hybrid DFT (HSE06) predicts that a Ni$_{i}$ center in cubic BP has a d$_{min}$(Ni–B), q = +1 of 2.04 angstrom.